DFT results

crystal, case, method, remark, result
"rutile TiO₂, clean (110) surface", "ordered monolayer of the carboxylic acid C7H5F9O2 (R-COOH → RCOO* + H*, R = 1H,1H,2H,2H-perfluorohexyl, H* on a surface anion), 3.49 × 10¹⁴ molecules/cm², 2 per cell", optB88-vdW on rev-vdW-DF2 geometries, "not checked against measurements; sensitive to the slab's thickness; protons moved, so the layer isn't quite the equation's product", SAM formation energy per molecule vs the unfunctionalized surface and gas-phase precursor (negative if exothermic) -2.33 eV
"bare CoSi2(111), ending in a Si-Co-Si trilayer", "ordered monolayer of the carboxylic acid C19H38O2 (R-COOH → RCOO* + ½ H2, R = octadecyl), 4.1 × 10¹⁴ molecules/cm², 2 per cell", BEEF-vdW on rev-vdW-DF2 geometries, not checked against measurements, SAM formation energy per molecule vs the unfunctionalized surface and gas-phase precursor (negative if exothermic) -2.11 eV; work function Φ of the uncoated substrate 5.37 eV
bare GaN(10-10), "ordered monolayer of the thiol C2H6S (R-SH → RS* + H*, R = ethyl, H* on a surface anion), 2.43 molecules per nm², 2 per cell", optB88-vdW on rev-vdW-DF2 geometries, not checked against measurements, SAM formation energy per molecule vs the unfunctionalized surface and gas-phase precursor (negative if exothermic) -2.93 eV
bare MgO(100) surface, "ordered monolayer of the amine C10H6F17N (R-NH2 → RNH2*, R = 1H,1H,2H,2H-perfluorodecyl), 3.25 × 10¹⁴ molecules/cm², 2 per cell", optB88-vdW on rev-vdW-DF2 geometries, not checked against measurements, SAM formation energy per molecule vs the unfunctionalized surface and gas-phase precursor (negative if exothermic) -1.80 eV
clean Al(111), "ordered monolayer of the thiol C2H6S (R-SH → RS* + ½ H2, R = ethyl), 4.84 × 10¹⁴ molecules/cm², 1 per cell", rev-vdW-DF2, not checked against measurements; a thicker slab binds a little more weakly, SAM formation energy per molecule vs the unfunctionalized surface and gas-phase precursor (negative if exothermic) -1.27 eV; area-normalized reaction energy with respect to the uncoated substrate and the vapor (negative values favorable) -6.2 eV/nm²
pristine (010) surface of β-Ga₂O₃, "ordered monolayer of the amine C6H7N (R-NH2 → RNH2*, R = phenyl), 2.91 × 10¹⁴ molecules/cm², 2 per cell", r2SCAN+rVV10 on rev-vdW-DF2 geometries, "not checked against measurements; the uncoated surface has a lower, rebuilt form", SAM formation energy per molecule vs the unfunctionalized surface and gas-phase precursor (negative if exothermic) -1.93 eV
bare Ta(110), "ordered monolayer of the phosphonic acid C8H19O3P (R-PO(OH)2 → RPO3* + H2, R = octyl), 4.35 molecules per nm², 1 per cell", r2SCAN+rVV10 on rev-vdW-DF2 geometries, not checked against measurements, SAM formation energy per molecule vs the unfunctionalized surface and gas-phase precursor (negative if exothermic) -4.72 eV; work function Φ of the uncoated substrate 5.01 eV
clean Ni(111), "ordered monolayer of the phosphonic acid C18H39O3P (R-PO(OH)2 → RPO3* + H2, R = octadecyl), 3.85 × 10¹⁴ molecules/cm², 1 per cell", BEEF-vdW on rev-vdW-DF2 geometries, not checked against measurements, SAM formation energy per molecule vs the unfunctionalized surface and gas-phase precursor (negative if exothermic) -1.15 eV; work function Φ of the uncoated substrate 5.28 eV
bare NiAl(110), "ordered monolayer of the phosphonic acid C10H6F17O3P (R-PO(OH)2 → RPO3H* + ½ H2, R = 1H,1H,2H,2H-perfluorodecyl), 2.47 molecules per nm², 2 per cell", BEEF-vdW on rev-vdW-DF2 geometries, not checked against measurements, SAM formation energy per molecule vs the unfunctionalized surface and gas-phase precursor (negative if exothermic) -2.74 eV; work function Φ of the uncoated substrate 4.88 eV
pristine (10-10) surface of wurtzite ZnO, "ordered monolayer of the carboxylic acid C5H10O2 (R-COOH → RCOO* + H*, R = butyl, H* on a surface anion), 4.47 × 10¹⁴ molecules/cm², 3 per cell", r2SCAN+rVV10 on rev-vdW-DF2 geometries, not checked against measurements, SAM formation energy per molecule vs the unfunctionalized surface and gas-phase precursor (negative if exothermic) -2.39 eV
"rutile SnO₂, clean (110) surface", "ordered monolayer of the phosphonic acid C10H6F17O3P (R-PO(OH)2 → RPO3H* + H*, R = 1H,1H,2H,2H-perfluorodecyl, H* on a surface anion), 1.86 × 10¹⁴ molecules/cm², 2 per cell", r2SCAN+rVV10 on rev-vdW-DF2 geometries, "not checked against measurements; sensitive to the slab's thickness; protons moved, so the layer isn't quite the equation's product", SAM formation energy per molecule vs the unfunctionalized surface and gas-phase precursor (negative if exothermic) -5.12 eV
bare rutile GeO2(110), "ordered monolayer of the alcohol C10H5F17O (R-OH → RO* + H*, R = 1H,1H,2H,2H-perfluorodecyl, H* on a surface anion), 2.8 molecules per nm², 1 per cell", optB88-vdW on rev-vdW-DF2 geometries, not checked against measurements; sensitive to the slab's thickness, SAM formation energy per molecule vs the unfunctionalized surface and gas-phase precursor (negative if exothermic) -2.64 eV
clean Au(111), "ordered monolayer of the phosphonic acid C11H23O3P (R-PO(OH)2 → RPO3H* + ½ H2, R = undec-10-enyl), 4.58 × 10¹⁴ molecules/cm², 1 per cell", optB88-vdW on rev-vdW-DF2 geometries, not checked against measurements; without the herringbone reconstruction, SAM formation energy per molecule vs the unfunctionalized surface and gas-phase precursor (negative if exothermic) -1.74 eV
"pristine tetragonal W₂N (001), isostructural with β-Mo₂N", "ordered monolayer of the amine C18H39N (R-NH2 → RNH2*, R = octadecyl), 3.64 × 10¹⁴ molecules/cm², 2 per cell", r2SCAN+rVV10 on rev-vdW-DF2 geometries, "not checked against measurements; the uncoated surface has a lower, rebuilt form", SAM formation energy per molecule vs the unfunctionalized surface and gas-phase precursor (negative if exothermic) -2.98 eV
bare monoclinic WO3(001), "ordered monolayer of the carboxylic acid C7HF5O2 (R-COOH → RCOO* + H*, R = pentafluorophenyl, H* on a surface anion), 3.69 molecules per nm², 2 per cell", BEEF-vdW on rev-vdW-DF2 geometries, "not checked against measurements; protons moved, so the layer isn't quite the equation's product", SAM formation energy per molecule vs the unfunctionalized surface and gas-phase precursor (negative if exothermic) -1.07 eV
clean Co(0001), "ordered monolayer of the phosphonic acid C7H9O3P (R-PO(OH)2 → RPO3H* + ½ H2, R = benzyl), 3.81 × 10¹⁴ molecules/cm², 2 per cell", rev-vdW-DF2, not checked against measurements, SAM formation energy per molecule vs the unfunctionalized surface and gas-phase precursor (negative if exothermic) -2.13 eV; area-normalized reaction energy with respect to the uncoated substrate and the vapor (negative values favorable) -8.1 eV/nm²; work function Φ of the uncoated substrate 5.23 eV
clean Pt(111), "ordered monolayer of the alkyne C14H26 (R-C≡CH → RCC* + ½ H2, R = dodecyl), 4.28 × 10¹⁴ molecules/cm², 2 per cell", r2SCAN+rVV10 on rev-vdW-DF2 geometries, not checked against measurements, SAM formation energy per molecule vs the unfunctionalized surface and gas-phase precursor (negative if exothermic) -2.47 eV; work function Φ of the uncoated substrate 5.84 eV
bare Ir(111), "ordered monolayer of the alcohol C4H10O (R-OH → RO* + ½ H2, R = butyl), 5.24 molecules per nm², 1 per cell", r2SCAN+rVV10 on rev-vdW-DF2 geometries, not checked against measurements; a thicker slab probably binds a little more strongly, SAM formation energy per molecule vs the unfunctionalized surface and gas-phase precursor (negative if exothermic) -0.37 eV
α-quartz SiO2(10-10) with 7.6 vicinal silanols per nm², "ordered monolayer of the aminosilane C14H16F17NSi (O-H* + R-SiMe2(NMe2) → O-SiMe2R* + HNMe2, R = 1H,1H,2H,2H-perfluorodecyl), 2.55 × 10¹⁴ molecules/cm², 2 per cell", optB88-vdW on rev-vdW-DF2 geometries, not checked against measurements, SAM formation energy per molecule vs the unfunctionalized surface and gas-phase precursor (negative if exothermic) -1.73 eV
bare Ag(111), "ordered monolayer of the carboxylic acid C7H6O2 (R-COOH → RCOO* + ½ H2, R = phenyl), 3.47 molecules per nm², 1 per cell", optB88-vdW on rev-vdW-DF2 geometries, not checked against measurements, SAM formation energy per molecule vs the unfunctionalized surface and gas-phase precursor (negative if exothermic) -0.69 eV
bare TiN(100) surface, "ordered monolayer of the alcohol C10H5F17O (R-OH → RO* + ½ H2, R = 1H,1H,2H,2H-perfluorodecyl), 3.2 × 10¹⁴ molecules/cm², 2 per cell", rev-vdW-DF2, not checked against measurements, SAM formation energy per molecule vs the unfunctionalized surface and gas-phase precursor (negative if exothermic) -1.93 eV; area-normalized reaction energy with respect to the uncoated substrate and the vapor (negative values favorable) -6.2 eV/nm²; work function Φ of the uncoated substrate 3.18 eV
"4H-SiC(0001), with one OH on each top Si atom", "ordered monolayer of the silanetriol C12H12O3Si (O-H* + R-Si(OH)3 → O-Si(OH)2R* + H2O, R = biphenyl-4-yl), 4.07 molecules per nm², 2 per cell", BEEF-vdW on rev-vdW-DF2 geometries, not checked against measurements; on the hexagonally stacked one of this polytype's two terraces; the silanes aren't cross-linked, SAM formation energy per molecule vs the unfunctionalized surface and gas-phase precursor (negative if exothermic) -0.01 eV
Ge(111) surface whose outermost atoms are each bonded to one terminal H, "ordered monolayer of the alkyne C14H26 (Ge-H* + R-C≡CH → Ge-CH=CHR*, R = dodecyl), 3.61 × 10¹⁴ molecules/cm², 1 per cell", rev-vdW-DF2, not checked against measurements, SAM formation energy per molecule vs the unfunctionalized surface and gas-phase precursor (negative if exothermic) -2.85 eV; area-normalized reaction energy with respect to the uncoated substrate and the vapor (negative values favorable) -10.3 eV/nm²
clean monoclinic ZrO₂(-111), "ordered monolayer of the sulfonic acid C6H6O3S (R-SO3H → RSO3* + H*, R = phenyl, H* on a surface anion), 4.51 × 10¹⁴ molecules/cm², 2 per cell", optB88-vdW on rev-vdW-DF2 geometries, not checked against measurements, SAM formation energy per molecule vs the unfunctionalized surface and gas-phase precursor (negative if exothermic) -2.75 eV